{"formula": "Sr2InTaO6", "sg": "I4/m", "xc": "a fit to the RPA's screening (on r²SCAN's bands)", "screening wave vector [Å⁻¹]": 1.43}
{"formula": "MgH(BH4)", "sg": "I212121", "xc": "a fit to the RPA's screening (on r²SCAN's bands)", "screening wave vector [Å⁻¹]": 1.15}
{"formula": "CsCdBrCl2", "sg": "P4/mmm, no. 123", "xc": "a fit to the RPA's screening (on r²SCAN's bands)", "screening wave vector [Å⁻¹]": 1.25}
{"formula": "NaAsS2", "sg": "P2_1/c, no. 14", "xc": "a fit to the RPA's screening (on r²SCAN's bands)", "screening wave vector [Å⁻¹]": 1.17}